Calculations on a surface Ru atom (bonded to O and 9 Ru, and to S of the adsorbate; 1.1 Å below the adsorbate-free surface's top heavy atom; one of 2 alike) beside intact adsorbed SO2 on O(2×2)/Ru(0001) surface with hcp-site O at 1/4 ML coverage (coverage 0.99 × 10¹⁴ cm⁻²) with RPBE ΔSCF on r²SCAN+rVV10 geometries yield a Ru 3d5/2 binding energy (referenced to the Fermi level, calibrated to one measured line) of 280.03 eV and a XPS chemical shift of Ru 3d5/2 from the substrate component of 0.04 eV.